Computed values

At the PBE level, Y2MgZrO6 in P2_1/c, #14 (on the lattice of Y2CdZrO6) shows a direction-averaged hole mass mh (harmonic mean) of 1.364 mₑ.
At the optB88-vdW level, Li4AgBr5 in I4/mmm, #139 (at 2 GPa) shows a direction-averaged hole mass mh (harmonic mean) of 0.492 mₑ.
At the PBEsol level, β-quartz silica (remark: doubtful) shows a direction-averaged hole mass mh (harmonic mean) of 2.961 mₑ.
According to PBEsol, GeTiO4 in P6_3, #173 (remark: doubtful) has a direction-averaged hole mass mh (harmonic mean) of 2.951 mₑ.
At the PBEsol level, Na3NbO8 in I-42m (remark: doubtful) shows a direction-averaged hole mass mh (harmonic mean) of 4.968 mₑ.
At the PBE+D3(BJ) level, ordered W0.5Mo0.5SSe in Pm, #6 (-4.5% biaxial strain in the (001) plane, other dimensions held) shows a direction-averaged hole mass mh (harmonic mean) of 0.979 mₑ, an elastic strain energy of 69.34 meV atom⁻¹ and an average in-plane normal stress (+ tensile, − compressive) of -14.59 GPa.
At the GFN1-xTB (tight binding) level, Si2C3 in I-4m2, #119 (+2.4% uniaxial strain along [001], other dimensions held) (remark: doubtful) shows a direction-averaged hole mass mh (harmonic mean) of 1.007 mₑ.
At the PBEsol+U level, AuReO4 in I4_1/a, #88 (remark: doubtful) shows a direction-averaged hole mass mh (harmonic mean) of 1.537 mₑ.
At the LDA level, lithium niobate in C2/m, #12 (+1% uniaxial strain along [010], other dimensions held) shows a direction-averaged hole mass mh (harmonic mean) of 1.488 mₑ.
According to r2SCAN, rock salt cesium chloride (remark: doubtful) has a direction-averaged hole mass mh (harmonic mean) of 2.116 mₑ.
At the r2SCAN level, ordered Sc0.8Ga0.2N in Immm, #71 shows a direction-averaged hole mass mh (harmonic mean) of 0.425 mₑ, a Hill shear modulus of 146.7 GPa, a Young's modulus (Voigt–Reuss–Hill average) of 358.3 GPa, a νH of 0.221 and a longitudinal wave velocity of the polycrystalline aggregate of 9.226 km s⁻¹.
According to r2SCAN+D3(BJ), demicheleite-(Br) (bismuth sulfobromide) (+1.2% uniaxial strain along [010]) has a direction-averaged hole mass mh (harmonic mean) of 1.115 mₑ, an elastic strain energy of 0.602 meV atom⁻¹ and a uniaxial stress σ (positive in tension) of 0.604 GPa.
At the WC level, RbNa5S6 in Amm2, #38 (+3% biaxial strain in the (010) plane, other dimensions held) shows a direction-averaged hole mass mh (harmonic mean) of 1.284 mₑ, an elastic strain energy of 6.777 meV atom⁻¹ and an average in-plane normal stress (+ tensile, − compressive) of 1.344 GPa.
According to GFN1-xTB (tight binding), WSSe in P-6m2 (-1% biaxial strain in the (0001) plane) has a direction-averaged hole mass mh (harmonic mean) of 1.176 mₑ, an elastic strain energy of 2.360 meV atom⁻¹ and an average in-plane normal stress (+ tensile, − compressive) of -2.230 GPa.
According to PBE+D4, a sheet of In2SeS (+0.5% biaxial strain in its plane) has a direction-averaged hole mass mh (harmonic mean) of 4.059 mₑ, an elastic strain energy of 0.354 meV atom⁻¹ and an avg. in-plane σ2D (tension > 0) of 0.363 N/m.
According to LDA, Cd5ZnS5Se in P2, #3 (-1.5% uniaxial strain along [001]) has a direction-averaged hole mass mh (harmonic mean) of 0.260 mₑ.